Calculated properties

AlPTe₃Se [P1] by r²SCAN+rVV10 → E_form -0.19 eV atom⁻¹
LaNi2AsN [Cmcm] by SOGGA11 (remark: doubtful: the cell isn't fully relaxed) → E_form -0.82 eV atom⁻¹
SnTi₂S₅Te [P1] by r²SCAN+D3(BJ) → E_form -1.08 eV atom⁻¹
KLi2SbSe4 [I-42m] by PET-OMat-S (machine-learned potential) → E_form -0.82 eV atom⁻¹
Cd₄BeSSe₄ [Imm2] by r2SCAN → E_form -0.76 eV atom⁻¹
Zn3S2Se [Imm2] by PBEsol → E_form -0.77 eV atom⁻¹
B2 CoGa [Pm-3m] by PBEsol → E_form -0.31 eV atom⁻¹ [observed: formation enthalpy = -71 kJ/mol, or -0.37 eV/atom (B2)]
Al₃Ge [Fm3̄m] by r2SCAN → E_form 0.25 eV atom⁻¹
Al₂Nb₃ZrC₂ [P3m1] by vdW-DF2 → E_form -0.57 eV atom⁻¹
titanium nickelide (TiNi) [Pnma] by vdW-DF-cx → E_form -0.42 eV atom⁻¹ [observed: TiNi (CsCl type, Pm-3m): formation enthalpy = -15.9 kcal/mol (298 K)]
Mg2PtZn [P4/mmm] by r2SCAN → E_form -0.52 eV atom⁻¹
NaLi2AgI4 [I-42m] by WC → E_form -1.23 eV atom⁻¹